Simulation summary

Calculations on Fe3(HPO4)4·4H2O [P2_1/c] with r2SCAN+U yield a Fe 3d PDOS per atom integrated over occupied states of 5.8, an occupied Fe 3d band center relative to the valence band maximum of -5.76 eV, a H 1s PDOS per atom integrated over occupied states of 0.4, an occupied H 1s band center relative to the valence band maximum of -8.67 eV, a P 3p PDOS per atom integrated over occupied states of 1.1 and an occupied P 3p band center relative to the valence band maximum of -6.73 eV. With r2SCAN+rVV10, we obtain for 3R-Ta2CS2 [R-3m] a Ta 5d PDOS per atom integrated over occupied states of 3.8, a C 2p PDOS per atom integrated over occupied states of 3.4, a normalized first moment of the occupied C 2p projected density of states about E_F of -5.11 eV, a S 3p PDOS per atom integrated over occupied states of 4.4 and a normalized first moment of the occupied S 3p projected density of states about E_F of -3.71 eV.